First-principles data

r2SCAN+rVV10 predicts that the etch step (*O)2ZrF2 + HF(g) → (*O)ZrF3···*OH (HF adding across the Zr-O back bond; once the site has reacted with 1 HF; Zr in place of the reacting Si atom; the site also has a dative bond to *OH) on α-cristobalite SiO₂(101) with 4.9 single Si-OH groups per nm² (in-plane supercell area: 1.63 nm2) has a Zr-F distance at the transition state (a bond that the reaction forms) of 2.21 Å, a O-H distance at the transition state (a bond that the reaction forms) of 1.27 Å, a F-H distance at the transition state (a bond that the reaction breaks) of 1.11 Å and a lower bound on the transition state's imaginary frequency of 375 cm-1.